When Ge–O bond cleavage in Ge(OH)₃-OSiH₃ (a cluster model of SiGe oxide) by HCl in aqueous solution (associative reaction path, 1 M etchant as a preformed complex, 3 added explicit waters) is calculated with LC-ωPBE-D3(BJ)/SMD//B3LYP-D4 (remark: this method missed its lab check), the Gibbs free energy of the reactant complex relative to the separated reactants at 25 °C is 15.7 kJ mol⁻¹, the Gibbs energy of activation Δ‡G for TS1 measured from the isolated reactants (formation of the Ge-Cl bond, 25 °C) is 33.4 kJ mol⁻¹, the Gibbs free energy of the first intermediate (adduct) relative to the separated reactants at 25 °C is 25.9 kJ mol⁻¹, the free energy of the second transition state (2 hydrogen transfers) with respect to the isolated reactants at 25 °C is 32.5 kJ mol⁻¹, the ΔG(separated reactants → adduct Int2) at 25 °C is 33.5 kJ mol⁻¹ and the free energy of the third transition state (Ge-O bond breaking) with respect to the isolated reactants at 25 °C is 37.5 kJ mol⁻¹.

We ran PBEsol on rescaled r2SCAN geometries on cubic tantalum (Im-3m) and found that its bulk density of states at the Fermi energy is 1.26 states/(eV atom).

When a C atom (bonded to 3 H and C; one of 2 alike) of intact adsorbed iPrOH on OH-terminated amorphous Al₂O₃ (7.2 OH nm⁻²) (at a coverage of 0.90/nm²) is calculated with PBEsol ΔSCF on r2SCAN+rVV10 geometries (remark: one small patch, and a learned potential made the glass; the surface is metastable, as it has a lower form), the C 1s binding energy (referenced to the vacuum level of the adsorbate-free surface, calibrated to one measured line) is 290.63 eV.

We ran r2SCAN+rVV10 on perovskite SrTiO₃ with 1 La_Sr and 1 Na_Sr substitutions in 8 formula units (most favorable arrangement found, cell and ions relaxed, space group C2, referred to pseudo-cubic axes a ≤ b ≤ c) (remark: not checked against measurements) and found that its cell parameter a is 3.881 Å, its unit-cell edge length b is 3.881 Å, its c-axis lattice constant is 3.900 Å, its Vf.u. is 58.74 Å^3 and its average bond angle at anions shared by neighboring octahedra is 170.1 degrees.